According to rev-vdW-DF2, the dissociation step *CCHCHCC → *CHCC + *CHC on the (10-15) facet of Ru (remark: not checked against measurements) has a reaction energy with each species adsorbed separately of 0.00 eV.
According to HSE06-D3(BJ)//r2SCAN+rVV10, the reaction [C11H19O2]* + HfCp(NMe2)3 → NMe2* + [C11H19O2]Hf(C5H5)(NMe2)2* (HfCp(NMe2)3 = (cyclopentadienyl)tris(dimethylamido)hafnium) at a full inhibitor layer of 2,2,6,6-tetramethyl-3,5-heptanedione (enol) (bound by Hthd + OH* → C11H19O2* + H2O; 1.4 per nm²), less one molecule per cell, on amorphous SiO2 with 4.1×10¹⁴ OH/cm² (cell footprint 1.45 nm²) (remark: not checked against measurements; one patch of a glass that a learned potential made; other bonds change too; the slab has a lower form) has a ΔEr for forming the adsorbed products from the non-interacting reactants of -2.07 eV.
At the RPA@PBEsol//r2SCAN+rVV10 level, EtOH adsorbed on aminated monoclinic HfO2(001), with 3.8 bridging NH2 and 3.8 bridging OH per nm² (coverage 0.95 per nm², intact) (remark: not checked against measurements; the surface is metastable, as it has a lower form) shows an E_slab+ads − E_slab − E_ads,free of -0.92 eV.
At the r2SCAN level, an O atom (bonded to 3 In and 1 Zn; 3.18 Å from the defect) at an O vacancy holding one H (charge +1; as H on metal; the missing O was bonded to 1 In, 1 Ga and 1 Zn; nearest metals In at 1.7 Å, Ga at 2.1 Å, Zn at 2.2 Å, Zn at 2.8 Å and Ga at 3.0 Å) in non-crystalline InGaZnO4 formed by cooling at 3 kelvin per picosecond (remark: not checked against measurements; a learned potential made the glass; without the cell's charged background, about 0.2 eV higher per unit of positive charge; with the core hole its sign may differ) shows an initial-state O 1s core-level binding energy shift relative to the O average in the defect-free film of -0.28 eV and an initial-state oxygen 1s core-electron binding energy minus that of the same atom without the defect of 0.02 eV.
According to PBEsol ΔSCF on r2SCAN+rVV10 geometries, a surface Mo atom (bonded to O and 10 Mo, and to Ru of the adsorbate; 1.1 Å below the adsorbate-free surface's top heavy atom; one of 2 alike) beside reacted (benzene)(1,3-cyclohexadiene)ruthenium (split into C6H8Ru (on Mo and O) and C6H6 (with no bond to the surface)) on Mo(110), with half a layer of O in threefold hollows (2×1) (coverage 0.89 per nm²) (remark: its lab check passed, but had no case like this; other products may be lower) has a binding energy of the Mo 3d5/2 photoemission line (zero at the Fermi level, calibrated using one measured line) of 228.05 eV and a molybdenum 3d5/2 core-electron binding energy shift (ΔCEBE) from the same level in the substrate of 0.15 eV.
At the HSE06 ΔSCF on r2SCAN+rVV10 geometries level, an Al atom (in C4H10AlO; bonded to O and C, and to Si of the surface) of the adsorbed product of the step Si-H* + AlMe2(OiPr) → Si-AlMe(OiPr)* + CH4 on dimerized Si(100) (2×1) with a monolayer of H, one on each dimer atom (coverage 0.85 × 10¹⁴ cm⁻²) (remark: not checked against measurements; the product may have lower forms) shows a ΔEb(Al 2p3/2) relative to the Al site with bonds to O and 2 C in an isolated Me2Al(OiPr) molecule of -1.26 eV.